Calculated properties

crystal & system & functional & remark & result \\
\hline
N on O's site near the interface of amorphous Al2O3 on amorphous InGaZnO4 & 6.5 Å into the amorphous InGaZnO4 from interface 1 & TASK & one site in one model; shallow levels aren't counted; includes a wider rearrangement of the stack; a lower state of another sort isn't counted; its depth differs with its charge & stable charge with the Fermi level at the VBM of amorphous InGaZnO4 7 e \\
aqueous conversion of [Sn(C2H8NO)2(OH)2]²⁺ (distorted seesaw, singlet, ligand bound by 2 alcohol OH, protonated at amine N ×2 and coordinated alcohol O ×2) to [Sn(C2H7NO)(C2H8NO)(OH)]²⁺ (seesaw, singlet, ligand bound by 2 alcohol OH and 1 amine N, protonated at amine N and coordinated alcohol O ×2) & balanced by liquid water; ligand, in any protonation state: ethanolamine & r2SCAN-D4/SMD//B3LYP-D4 with no outer waters & not checked against measurements & standard Gibbs energy change at 25 °C 7.5 kJ/mol \\
uncovered (0001) face of cobalt & Cl atom (bonded to 3 Co of the surface) of the adsorbed product of the step TaCl5 → TaCl4* + Cl*, adsorption density 1.19 nm⁻² & r2SCAN on r2SCAN+rVV10 geometries & the product may have lower forms & Bader charge of Cl (ground state) -0.54 e; Bader charge of Cl (with the core hole, counting its charge) -0.04 e; adsorbate's gain of Bader electrons with the core hole (which overstates the charge transfer) 0.60 \\
GaEt3 adsorbed on chlorinated rutile TiO2(110), with 2.6 terminal Cl and 2.6 bridging Cl per nm² & 0.87 intact molecules per nm² & rev-vdW-DF2//r2SCAN+rVV10 & not checked against measurements; depends on the slab's thickness; at best metastable, as a reacted form is lower in r2SCAN+rVV10 & adsorption energy (negative if bound) -1.07 eV \\
bare W(110) & intact adsorbed BuSH, coverage 0.88 per nm² & r2SCAN on r2SCAN+rVV10 geometries & at best metastable, as a reacted form is lower & work function with the adsorbate 3.89 eV \\
gaseous MoCl5(NiPr2) & name: pentachloro(diisopropylamido)molybdenum & ωB97X-D3(BJ) & - & largest Cl-Mo-N angle 180 degrees \\
In on W's site in amorphous Ta40W35Si25 & mean over sites & PBEsol on r2SCAN geometries & not checked against measurements; a learned potential made the glass; only 1 site gave a value; sites were chosen for an easy hop of the host's atom & binding energy to a neighbouring W vacancy (positive if they attract) 0.09 eV; barrier to hop into a neighbouring W vacancy 1.04 eV; activation energy of the vacancy hop relative to W's own (barrier difference less binding) -1.79 eV \\
uncovered (110) face of molybdenum & band of the C-H stretch of CH bonded to two C and Mo (the higher in wavenumber of 2 such; 2 modes per cell) at the reacting site after the step aniline → NHPh* + H* (aniline dissociates at a bond to H), cell area 1.1 nm² & PBEsol & not checked against measurements; the product may have lower forms & infrared intensity (per cell, field normal to the surface) 0.2 km/mol \\
gaseous AlCl(NH2)2 & name: diamidochloroaluminium & G0W0@ωB97X-D3(BJ)//ωB97X-D3(BJ) & not checked against measurements & binding energy of occupied level 2 (counted from the highest, with levels of like energy grouped) 10.6 eV; binding energy of occupied level 3 (counted from the highest, with levels of like energy grouped) 11.8 eV; binding energy of occupied level 4 (counted from the highest, with levels of like energy grouped) 12.1 eV; binding energy of occupied level 5 (counted from the highest, with levels of like energy grouped) 13.2 eV; binding energy of occupied level 6 (counted from the highest, with levels of like energy grouped) 14.0 eV; binding energy of occupied level 7 (counted from the highest, with levels of like energy grouped) 15.8 eV \\
bare Ge(100), with buckled dimers (p(2×2)) & band of the antisymmetric C-H stretch of CH2 bonded to C and N (the lower in wavenumber of 2 such; one mode per cell) at the reacting site after the step Hf(NEtMe)4 → Hf(NEtMe)3* + NEtMe*, 1.3 nm² cell & PBEsol & not checked against measurements; another conformer than in r2SCAN+rVV10; the product may have lower forms & infrared intensity (per cell, field normal to the surface) 21 km/mol \\
a free-standing (001) film of 6 cation layers cut from antipolar orthorhombic (Pbca) ZrO2 & indexed on a 10.1 × 5.3 × 5.1 Å cell, bare, doped with 2 N for O and 1 O vacancy per 53 Å² cell, dopants in the middle layers & r2SCAN+rVV10 & not checked against measurements; the doped film is only metastable & mean change on doping in the bond vectors of cation layer 1 (counted from the surface, mean of both faces) 0.24 Å; mean change on doping in the bond vectors of cation layer 2 (counted from the surface, mean of both faces) 0.20 Å; mean change on doping in the bond vectors of cation layer 3 (counted from the surface, mean of both faces) 0.25 Å \\
bare α-Al2O3(1-102) slab & ordered monolayer of the carboxylic acid C5H10O2 (R-COOH → RCOO* + H*, R = butyl, H* on a surface anion), molecular coverage 4.11 nm⁻², 1 per periodic cell & optB88-vdW on rev-vdW-DF2 geometries & not checked against measurements & reaction energy per molecule (from the uncoated surface and the gas, negative if favourable) -3.50 eV \\